At the r2SCAN with HSE06 band edges level, V_F in CaCuSF in P4/nmm, #129 shows a charge-state transition level (+/0) referenced to the VBM of 2.10 eV and a charge-state transition level (+/0) under the CBM of 0.79 eV.

At the r²SCAN level, V_O^{0} in pyrochlore neodymium zirconium oxide (48f position, fractional coordinates 0.42, 0.12, 0.12, oxygen-rich environment) shows a formation energy of 6.15 eV.

At the r2SCAN+rVV10 level, MgZn3Te4(102) surface in I-42m, #121 (top layer MgZn3Te4, then MgZn3Te4, from the bulk band edges) shows an ionization energy of 5.57 eV.

At the r²SCAN level, the (11-20) surface of SrB12H12 in P31c (ending in H (out of BH2) over H (out of BH), H, B (out of BH), BH, B, BH (out of BH2) and BH, from the bulk band edges) shows an electron affinity of 1.71 eV.

At the r²SCAN level, a statistically disordered mixed crystal of BeSe0.508Te0.492 in F-43m, #216 shows a mean Be–Te NN distance of 2.42 angstrom and a mean Be–Se NN distance of 2.27 angstrom.

According to HSE06, the (100) facet of titanium orthosilicate (TiSiO4) in F-43m, #216 (top layer a half-occupied layer of O, then Si, from the bulk band edges) has an ionization energy of 8.96 eV.

At the r2SCAN+rVV10 level, V_Te^{0} in samarium tritelluride (SmTe3) in Cmcm, #63 (Wyckoff position 4c at (0, 0.93, 0.25), Te-rich limit) shows a formation energy of 0.64 eV.

At the r2SCAN with HSE06 band edges level, Cu on Mg's site in Cu2MgTiS4 in I-42m (remark: further charges may be stable) shows an unpaired electron number in the q = 0 state of 1 and an unpaired electron number in the q = -1 state of 0.00.

At the r2SCAN+rVV10 with HSE06 band edges level, Si_Al in chalcopyrite silver aluminium telluride (in the growth environment that most promotes this defect) (remark: further charges may be stable) shows an E_form (EF at midgap) of 0.87 eV.

At the r2SCAN with HSE06 band edges level, V_Sr in SrCa4O5 in C2/m, #12 shows an unpaired electron number in the q = -1 state of 1 and an unpaired electron number in the q = -2 state of 0.00.

According to r²SCAN, Tm2Al3Si2(001) surface in C2/m, #12 (top layer a half-occupied layer of Al, then Al and Tm) has an outward relaxation of surface Al atoms relative to the slab center of -0.06 angstrom.

According to r2SCAN+rVV10 with HSE06 band edges, Br_S in beta-gallium monosulfide has a PL band width W(300 K) for hole capture by the 0 state of 0.44 eV.

According to r2SCAN+rVV10, AuInTe2 in Pccm has a single-layer ionization energy (IE) of 5.75 eV, an electron affinity (EA) of a single layer of 3.84 eV, a vertical distance between the top and bottom atoms of a layer of 3.35 angstrom, a bulk layer spacing d of 5.00 angstrom and a shortest interatomic distance between layers of 3.69 angstrom.

At the r2SCAN+U level, the (011) surface of K4Fe2O5 in P21/c (ending in O over K, from the bulk band edges) shows an ionization energy of 3.49 eV.

At the r2SCAN+rVV10 with HSE06 band edges level, V_Se in MgAl2Se4 in R-3m, #166 (6c site at fractional coordinates (0, 0, 0.3), growth optimized for forming this defect) (remark: further charges may be stable) shows a formation energy at the VBM for charge state +2 of -0.38 eV, a formation energy at the VBM for charge state +1 of 0.29 eV and a formation energy at the VBM for charge state 0 of 1.14 eV.

At the HSE06 level, a statistically disordered mixed crystal of Mg0.5Ni0.5Ta2O6 in P4_2/mnm, #136 shows a computed VBM–CBM gap of 4.43 eV.

According to r²SCAN, the (100) surface of GdAl2 in Fd-3m (ending in half a plane of Al over Gd) has an outward relaxation of surface Al atoms relative to the slab center of -0.14 angstrom.

At the r2SCAN+rVV10 with HSE06 band edges level, F_S in tungsten sulfide selenide (WSeS) in P-3m1, #164 shows a ZPL of the conduction-band-to-defect transition (initial charge state +1) of 0.76 eV, a lattice reorganization energy λ (e⁻ capture, initial q = +1) of 0.36 eV, a mean energy of the phonons coupled to electron capture by a center of charge +1 of 16 meV, a HR factor S, lower limit (e⁻ capture, charge state +1) of 22.9, a classical barrier height Eb for radiationless electron capture at defect charge +1 of 0.11 eV and an emission peak energy for radiative electron capture in charge state +1 of 0.40 eV.

At the r2SCAN+rVV10 level, C20H28N4NiO14(001) surface in P-1, #2 (top layer H, then H (out of CHO), HN (out of H2N), H (out of H2N), C, CO (out of CHO), H, H and C, from the bulk band edges) shows an electron affinity of 1.47 eV.

At the r2SCAN with HSE06 band edges level, N vacancy in MgSnN2 in Pna21 (site 4a at 0.09 0.13 0.38) shows a ZPL of the conduction-band-to-defect transition (initial charge state +2) of 2.08 eV, a lattice reorganization energy λ (e⁻ capture, initial q = +2) of 0.56 eV, a mean energy of the phonons coupled to electron capture by a center of charge +2 of 41 meV, a HR factor S, lower limit (e⁻ capture, charge state +2) of 13.8, a classical barrier height Eb for radiationless electron capture at defect charge +2 of 1.02 eV and an emission peak energy for radiative electron capture in charge state +2 of 1.51 eV.

At the r²SCAN level, the (120) surface of YbS2 in P-1 (ending in 2 S over 5 S) shows a magnetic moment within the atomic spheres of the uppermost Yb atoms of 0.54 Bohr magnetons.

At the r2SCAN with HSE06 band edges level, interstitial La in La2Si2O7 in P1 (in the growth that favours it most) shows a formation energy at the VBM for charge state +3 of -6.33 eV, a formation energy at the VBM for charge state +2 of -1.85 eV and a formation energy at the VBM for charge state 0 of 7.19 eV.

According to r2SCAN+rVV10, RbOsH2Br8 in P-1, #2 has an E_f of -0.54 eV/atom.

According to r2SCAN with HSE06 band edges, interstitial Co in ZrO2 in Pca21 (remark: further charges may be stable) has a charge-state transition level (+/0) referenced to the VBM of 3.81 eV, a charge-state transition level (+/0) under the CBM of 1.68 eV, a charge-state transition level (0/−) referenced to the VBM of 4.67 eV and a charge-state transition level (0/−) under the CBM of 0.83 eV.